DFT results

ordered Mg0.5Cd0.5S (space group P-4m2, tetragonal), Au_Mg, sublattice concentration 1/8 by OFR2 → net spin moment of the cell 1 μB, largest spin moment on one atom 0.284 μB
manganese iron silicide MnFeSi (space group P3m1, trigonal), v_Si (q = 0) (next to 5 Fe and 3 Mn), periodic cell with 36 atoms by DFT-PBEsol (remark: not the ground state; doubtful: the moment doesn't fit the electron count, so bands are partly filled on this k-mesh) → net spin moment of the cell 9.338 μB, largest spin moment on one atom 2.150 μB
laitakarite (Bi4Se3), Fe_Bi (3-fold site), doped with 25% iron by rev-vdW-DF2+U (remark: doubtful: the moment doesn't fit the electron count, so bands are partly filled on this k-mesh) → net spin moment of the cell 3.42 μB, largest spin moment on one atom 3.296 μB
MnSb4Se7 (space group C2/m, monoclinic), v_Sb (q = 0) (7-fold site), periodic cell with 36 atoms by r2SCANh (remark: not the ground state) → net spin moment of the cell 12 μB, largest spin moment on one atom 4.436 μB